When interstitial Ti in amorphous Ta2O5 (mean over sites) is calculated with HSE06 (remark: this method missed its lab check; a learned potential made the glass), the ε_vert(+4→+3) − E_VBM is 3.95 eV, the vertical transition level (+4 → +3), depth below the conduction band minimum is 0.94 eV, the ε_vert(+3→+4) − E_VBM is 1.42 eV, the vertical transition level (+3 → +4), depth below the conduction band minimum is 3.46 eV, the ε_vert(+2→+3) − E_VBM is 2.64 eV and the vertical transition level (+2 → +3), depth below the conduction band minimum is 2.25 eV.